Calculated properties

* AuK<sub>3</sub>Cs<sub>2</sub>O<sub>2</sub>Te [No. 115]: SevenNet-0 (machine-learned potential) lowest q = 0 optical phonon frequency ν<sub>opt</sub> (minus sign if imaginary) 17.18 cm^-1
* AgNi8In3 [R3m], at 5 GPa: GGA-PBEsol DOS within ~0.4 eV of E<sub>F</sub> 1.042 states/eV per atom
* FeBi<sub>2</sub>TiO<sub>6</sub> [No. 148], -1.5% biaxial strain in the (0001) plane: r²SCAN mean atomic volume 12.2 Å3/atom
* C<sub>8</sub>H<sub>6</sub>N<sub>2</sub>S<sub>6</sub> [No. 14], at 0.5 GPa: PET-OMat-S+D3(BJ) (machine-learned potential) lowest q = 0 optical phonon frequency ν<sub>opt</sub> (minus sign if imaginary) -47.58 cm^-1